1. (10-10)-oriented hexagonal FePd surface in P6₃/mmc, slab thickness = 4.6 Å: GGA-PBE (remark: doubtful: it includes the strain energy of another functional's geometry) surface energy 1.46 J/m²
2. (110)-oriented tetragonal CoRu surface in P4/mmm, slab thickness = 7.2 Å: GGA-PBEsol surface energy 3.16 J/m²
3. (001)-oriented FeSi-type CoGe surface, slab thickness = 11.6 Å: GGA-PBE surface energy 1.29 J/m²
4. W6C5 in C2/m, (110) surface, 8.7 Å film: GGA-PBE surface energy 2.19 J/m²